Calculated properties

Task: estimate the rev-vdW-DF2 on r2SCAN+rVV10 geometries result for Zr single atom + V_S(top) in free-standing 1T-ZrS2 monolayer (remark: not checked against measurements; a trap on the path costs more to leave).
Answer: barrier to pass through the sheet from where it lands (from above) 1.08 eV and barrier to pass through the sheet from where it lands (from below) 1.77 eV

Q: What does r2SCAN give for a regular Si-Si bond with added N near the interface of SiO2 on Si(001) (0.2 Å into the amorphous SiO2 from interface 2) (remark: one site in one model; the defect moves or rebonds away from this site; the same calculation in HSE06 missed its lab check)?
A: The transition level above valence band of Si (+1/0) is 0.33 eV.

Q: What does PBEsol on r2SCAN geometries give for an extra In atom in amorphous Ga2O3 (mean over cells' lowest sites) (remark: not checked against measurements; a learned potential made the glass; charge or spin leaves the guest in some cells; a charge between them is left out, as it didn't stay on the guest)?
A: The transition level above valence band (+3/+1) is 1.31 eV.

Q: What does r2SCAN on r2SCAN+rVV10 geometries give for a surface O atom (bonded to 2 Hf, and to O of the adsorbate; 0.3 Å below the adsorbate-free surface's top heavy atom) beside adsorbed atomic O on clean monoclinic HfO2(001) surface (0.95 nm⁻² coverage) (remark: the surface is metastable, as it has a lower form; less sure, as electrons probably drifted into a level that the hole pulls down)?
A: The Bader charge of O (with the core hole, counting its charge) is -0.41 e.

Q: What does RPBE//rev-vdW-DF2 give for AlH3(N(CH3)3) adsorbed on Al-terminated γ-TiAl(110) precovered with 6.6 I per nm² (slab area 1.37 × 10⁻¹⁴ cm² per cell) (remark: the same calculation in rev-vdW-DF2 missed its lab check on clean surfaces; the layer rearranges into a higher form than its reference, and a lower one may exist; it may split as it lands; may include a further rebuilding of the surface)?
A: The adsorption energy (negative if bound) is 0.49 eV.

Task: estimate the PBEsol (partly with r2SCAN force constants) + T-matrix and Boltzmann transport result for interstitial Fe in zinc-blende ZnSe (F-43m) (charge +1, 3 unpaired electrons, no free-carrier scattering) (remark: the same calculation in r2SCAN missed its lab check on dopants that give free carriers; the defect's scattering is probably a little low; leaves out scattering by the defect's spin or reorientation).
Answer: threshold defect concentration (lowering the lattice thermal conductivity at 300 K by 10%) 1.4e+19 cm⁻³ and threshold defect concentration (lowering the lattice thermal conductivity at 300 K by 50%) 2.8e+20 cm⁻³

Q: What does r2SCAN molecular dynamics give for one impact of a neutral 50 eV Ar atom on bare Mo(110) (incident at 55° from the normal, on a line that passes 1.28 Å from Mo at the top and 1.59 Å from Mo at the top, slab at 0 K, depths below the host's highest atom, negative above it) (remark: one trajectory, not a mean)?
A: The kinetic energy of the slab (at 104.7 fs) is 1.93 eV and the kinetic energy of the slab (at 146.3 fs) is 3.01 eV.

Q: What does r2SCAN give for an O atom (bonded to 1 In, 2 Ga and 1 Zn; 3.01 Å from the defect) at an O vacancy (charge 0; the missing O was bonded to 2 In and 1 Ga; nearest metals Ga at 1.5 Å, In at 1.7 Å, In at 2.5 Å, Ga at 2.8 Å and Zn at 3.1 Å) in amorphous mixed oxide of indium, gallium and zinc in the atomic proportions 2:3:1 (remark: such values missed their lab check; a learned potential made the glass)?
A: The quadrupole coupling C_Q of ¹⁷O is -2.56 MHz and the field-gradient asymmetry η is 0.80.

Q: What does r2SCAN with HSE06 band edges give for Ru at the Al position in ordered Ga0.875Al0.125As (F-43m) (ordered phase of the alloy, optimal growth conditions for incorporation, chemical potentials of -0.6 eV (Ru) and -0.88 eV (Al) relative to their elemental references) (remark: not checked against measurements)?
A: The formation energy with Fermi level at valence band top (charge +1) is 1.61 eV, the formation energy with Fermi level at valence band top (charge 0) is 2.33 eV, the formation energy with Fermi level at valence band top (charge -1) is 3.64 eV and the formation energy with Fermi level in mid gap is 2.33 eV.

Task: estimate the r2SCAN+rVV10 result for a surface Si atom (bonded to Si and 2 Ge, and to Cl of the adsorbate; 0.7 Å below the adsorbate-free surface's top heavy atom) beside intact adsorbed MoO2Cl2 on bare Si0.5Ge0.5(100), with buckled dimers (p(2×2)) (coverage 0.82 per nm²) (remark: one random arrangement of the alloy; at best metastable, as a reacted form is lower).
Answer: bond length Si-Si 2.36 Å, bond length Si-Ge 2.40 Å and bond length Si-Cl (to the adsorbate) 2.28 Å

Q: What does HISS give for a regular As-As bond with added 2 F near the interface of Al2O3 on As-terminated In0.5Ga0.5As(001) (1.2 Å into the In0.5Ga0.5As from its upper (001) interface with Al2O3, arsenic-terminated (interface 1)) (remark: one site in one model; one charge is only metastable; the passivant doesn't stay bonded at the defect; the defect moves or rebonds away from this site; includes a wider rearrangement of the stack; the same calculation in HSE06 missed its lab check)?
A: The transition level above valence band of In0.5Ga0.5As (+2/0) is -0.19 eV, the transition level above valence band of In0.5Ga0.5As (+1/0) is -1.06 eV, the transition level above valence band of In0.5Ga0.5As (0/-1) is 1.19 eV and the transition level above valence band of In0.5Ga0.5As (0/-2) is 0.86 eV.

Q: What does rev-vdW-DF2 give for solid Lu(C13H32N3Si2)(hmds)2 (C13H32N3Si2 has SMILES CC(C)N=C([N-]C(C)C)N([Si](C)(C)C)[Si](C)(C)C) (molecular crystal, space group P21/c, 4 formula units per primitive cell, hypothetical packing copied from the Ce analogue)?
A: The density is 1.325 g/cm³ and the lattice constant along the unique axis is 17.458 Å.

Q: What does HSE06 on r2SCAN geometries give for an O atom (bonded to 3 Ga; 2.89 Å from the defect) (the lower in coupling of 2 such) at interstitial H (charge -1; as a hydroxyl; nearest metals Ga at 2.5 Å, Ga at 2.6 Å, Ga at 2.9 Å, Ga at 3.2 Å and Ga at 3.2 Å) in amorphous Ga2O3 (remark: such values missed their lab check; a learned potential made the glass; it may ionize in a larger cell; metals trap two of the electrons)?
A: The quadrupole coupling C_Q of ¹⁷O is 5.51 MHz.

Task: estimate the RPBE result for tellurium diffusion along the Σ5 (310)[001] symmetric tilt grain boundary in fcc rhodium (remark: the same calculation in r2SCAN missed its lab check).
Answer: migration barrier of the pair of substitutional Te and a vacancy on Rh sites (along [001]) 1.24 eV, migration barrier of the pair of substitutional Te and a vacancy on Rh sites (along [1-30]) 1.36 eV and migration barrier of the Te interstitial or interstitialcy (along [1-30]) 0.67 eV

Q: What does HSE06 give for B on C's site next to Mg on Si's site in 4H-SiC (P63mc) (on the quasi-cubic site of C and the quasi-cubic site of Si, net spin 1 μB at charge -2 and 0 μB at charge -3) (remark: the pair isn't bound at some charges; such values missed their lab check)?
A: The emission width at 0 K (hole capture at charge -3) is 0.40 eV.

Q: What does PBEsol on rescaled r2SCAN geometries give for helium trapped by the aluminum vacancy in titanium aluminum nitride (TiAlN2) (I41/amd) (remark: not checked against measurements; the lone vacancy reconstructs, with one Ti atom moved from its own site to a site of Al)?
A: The log10 of the vacancies per host atom needed to trap half of the He (100 °C) is -53.5, the log10 of the vacancies per host atom needed to trap half of the He (400 °C) is -29.8 and the log10 of the vacancies per host atom needed to trap half of the He (800 °C) is -18.8.

Task: estimate the PBEsol result for the band of the Ge-Cl stretch of Cl bonded to Ge (2 modes per cell) at the reacting site after the step MoO2Cl* → MoO2* + Cl* (earlier: MoO2Cl2 dissociates at its bond to Cl) on bare Ge(100), with buckled dimers (p(2×2)) (1.3 nm² cell) (remark: the product may have lower forms).
Answer: harmonic wavenumber (intensity-weighted mean) 382 cm-1

Task: estimate the r2SCAN ΔSCF result for an O atom (neighbours In at 2.15 Å (which has 6 O), In at 2.20 Å (5 O), In at 2.25 Å (6 O), In at 2.28 Å (6 O)) in a-In2O3 (sample 6, generated by quenching, no defect introduced) (remark: not checked against measurements; a learned potential made the glass).
Answer: core-level O 1s binding-energy shift (relative to its element's mean in the defect-free film) 0.10 eV

Task: estimate the binary-encounter-Bethe (BEB) theory on G0W0 levels//ωB97X-D3(BJ) result for gaseous SiCl(NHMe) (name: chloro(methylamido)silicon) (remark: not checked against measurements).
Answer: electron energy at the peak of the ionization cross section 67 eV

Q: What does HSE06 give for the Ta–Y complex (Ta_Zr–Y_Zr) in baddeleyite (ZrO2) (charge -1, spin 1/2, about C1 symmetry, nucleus: Ta with 7 O at 2.01 to 2.24 Å, part of the defect and with the most spin) (remark: transition-metal guests' couplings missed their lab check; much of the isotropic part may be the PAW potential's error; the PAW potential made test molecules' isotropic parts too large; the orbital term is left out, and may be large; the isotropic part lacks core polarization; in a test radical the isotropic part was over 25% off the all-electron value)?
A: The isotropic ¹⁸¹Ta hyperfine coupling a is -439 MHz.

Task: estimate the HSE06 result for Sc at the Si position in Si2N2O (Cmc21) (charge +1, spin 1, about C1 symmetry, nucleus: Si with 1 O at 1.61 Å and 3 N at 1.70 to 1.73 Å, 3.36 Å from the atom with the most spin) (remark: the isotropic part lacks core polarization).
Answer: principal ²⁹Si hyperfine value (smallest in size) 13.3 MHz, principal ²⁹Si hyperfine value (middle in size) 13.6 MHz and principal ²⁹Si hyperfine value (largest in size) 14.2 MHz

Task: estimate the r2SCAN ΔSCF result for a Ga atom (neighbours O at 1.90, 1.92, 2.06 and 2.12 Å; H at 1.60 Å; nearest metal Zn at 2.86 Å; 1.6 Å from the defect) at interstitial H (charge -1; as H on metal; nearest metals Ga at 1.6 Å, In at 2.1 Å, Zn at 2.9 Å, Zn at 3.4 Å and Zn at 3.4 Å) in amorphous In-Ga-Zn oxide (In:Ga:Zn = 1:2:1) (remark: not checked against measurements; a learned potential made the glass; usually not the lowest form at this charge; includes a lasting rearrangement of the glass; without the cell's charged background, about 0.2 eV higher per unit of positive charge).
Answer: core-level Ga 2p binding-energy shift (relative to its element's mean in the defect-free film) 0.08 eV

Task: estimate the PBEsol on HSE06 geometries result for Tc at the Zn position in zincite (ZnO) (charge +2, spin 1/2, about Cs symmetry, nucleus: O with 1 Tc at 1.84 Å and 3 Zn at 2.08 to 2.19 Å, 1.84 Å from the atom with the most spin) (remark: the ground state is unsure).
Answer: isotropic ¹⁷O hyperfine coupling a -1.31 MHz, axial ¹⁷O hyperfine coupling b (A∥ = a + 2b) -15.8 MHz, quadrupole coupling eQVzz/h of ¹⁷O 2.87 MHz and net spin on the atom (in its Voronoi cell) 0.096 electrons

Task: estimate the HSE06-D3(BJ)//r2SCAN+rVV10 with a ωB97M-V cluster correction result for the reaction O-H* + AlMe3 → O-AlMe2* + CH4 (first ligand exchange) on α-cristobalite SiO2(101) with 2.4 OSi(CH3)3 nm⁻² and 2.4 OH nm⁻² (simulation box cross-sectional area: 1.63 nm2) (remark: r2SCAN+rVV10 missed its lab check on barriers; includes a rearrangement after desorption).
Answer: overall barrier (largest rise from any state to a later one, desorption included) 0.64 eV